According to r2SCAN+rVV10, a surface Si atom (bonded to F and 2 Si, and to C of the adsorbate; 1.4 Å below the adsorbate-free surface's top heavy atom; one of 2 alike) beside reacted CO (inserted into a surface Si-Si bond) on Si(100)-(2×1):F with F–Si–Si–F dimers (at a coverage of 0.85/nm²) (remark: other products may be lower) has a bond length Si-F of 1.60 Å, a bond length Si-Si of 2.35 Å and a bond length Si-C (to the adsorbate) of 1.95 Å.